Crystal & System & Functional & Remark & Result \\
\hline
bare monoclinic WO$_3$(001) substrate & ordered monolayer of the alcohol C8H18O (R-OH → RO* + H*, R = octyl, H* on a surface anion) & BEEF-vdW on rev-vdW-DF2 geometries & not checked against measurements; a small difference, which magnifies errors; at one density or more, protons moved, so the layer isn't quite the equation's product & grafting energy per additional molecule between grafting densities of 1.84 and 3.69 nm⁻² (negative = favourable) -1.3 eV \\
amorphous HfO$_2$ with 6.7 OH/nm² & inhibitor layer of bis(dimethylamino)dimethylsilane (bound by SiMe2(NMe2)2 + H* → SiC4H12N* + C2H7N), 1.19 nm² surface unit cell & HSE06-D3(BJ)//r2SCAN+rVV10 & r2SCAN+rVV10 missed its lab check on layers' densities and losses; one patch of a glass that a learned potential made; sensitive to the site & reaction energy per added molecule from 0 to 0.8 per nm² -1.47 eV \\
4H-SiC(0001), with one OH on each top Si atom & ordered monolayer of the silanetriol C18H40O3Si (O-H* + R-Si(OH)3 → O-Si(OH)2R* + H2O, R = octadecyl) & rev-vdW-DF2 & not checked against measurements; on the hexagonally stacked one of this polytype's two terraces; the silanes aren't cross-linked; a small difference, which magnifies errors & grafting energy per additional molecule between grafting densities of 4.07 and 4.88 nm⁻² (negative = favourable) 2.1 eV \\
bare (100) face of TiN & inhibitor layer of benzotriazole (bound by benzotriazole → C6H4N3* + ½ H2), 1.78 nm² surface unit cell & r2SCAN+rVV10 & this method missed its lab check on layers' densities and losses; its electronic state is in doubt & reaction energy per added molecule from 3.4 to 3.9 per nm² -2.23 eV; reaction energy per added molecule from 3.9 to 4.5 per nm² -1.76 eV; reaction energy per added molecule from 4.5 to 5 per nm² -0.96 eV; reaction energy per added molecule from 5 to 5.6 per nm² 1.17 eV \\
clean Mo(110) surface & inhibitor layer of butanethiol (bound by BuSH → C4H9S* + ½ H2), 1.54 nm² surface unit cell & rev-vdW-DF2//r2SCAN+rVV10 & r2SCAN+rVV10 missed its lab check on layers' densities and losses & reaction energy per added molecule from 3.9 to 4.6 per nm² -2.42 eV; reaction energy per added molecule from 4.6 to 5.2 per nm² -1.84 eV; reaction energy per added molecule from 5.2 to 5.9 per nm² -2.20 eV; reaction energy per added molecule from 5.9 to 6.5 per nm² 0.18 eV \\
bare monoclinic ZrO2(-111) & ordered monolayer of the phosphonic acid C10H6F17O3P (R-PO(OH)2 → RPO3H* + H*, R = 1H,1H,2H,2H-perfluorodecyl, H* on a surface anion) & r2SCAN+rVV10 on rev-vdW-DF2 geometries & not checked against measurements; a small difference, which magnifies errors; at one density or more, protons moved, so the layer isn't quite the equation's product & grafting energy per additional molecule between grafting densities of 2.25 and 3.38 nm⁻² (negative = favourable) -3.0 eV \\
bare α-Al2O3(0001) & ordered monolayer of the amine C18H39N (R-NH2 → RNH2*, R = octadecyl) & BEEF-vdW on rev-vdW-DF2 geometries & not checked against measurements; a small difference, which magnifies errors & grafting energy per additional molecule between grafting densities of 2.56 and 3.41 nm⁻² (negative = favourable) -2.3 eV; grafting energy per additional molecule between grafting densities of 3.41 and 5.11 nm⁻² (negative = favourable) -1.0 eV \\
α-cristobalite SiO2(101) with 4.9 NH2 per nm² & inhibitor layer of butanethiol (bound by BuSH + NH2* → C4H9S* + NH3), 1.63 nm² cell & HSE06-D3(BJ)//r2SCAN+rVV10 & r2SCAN+rVV10 missed its lab check on layers' densities and losses; the slab has a lower form; this layer may not form & reaction energy per added molecule from 0 to 0.6 per nm² -0.30 eV; reaction energy per added molecule from 0.6 to 1.2 per nm² -0.36 eV; reaction energy per added molecule from 1.2 to 1.8 per nm² -0.38 eV; reaction energy per added molecule from 1.8 to 2.5 per nm² -0.20 eV; reaction energy per added molecule from 2.5 to 3.1 per nm² -0.33 eV; reaction energy per added molecule from 3.1 to 3.7 per nm² -0.36 eV \\